r²SCAN run on ilmenite-type magnesium metasilicate, selenium substituting for magnesium, site fraction 1/14 finished: substitutional energy = 9.3 eV
MACE-MPA-0 (machine-learned potential) run on PtSnNbS6 [#156], aluminum substituting for platinum, site fraction 1/4 (remark: doubtful: it includes the strain energy of another functional's geometry) finished: substitutional energy = -0.9 eV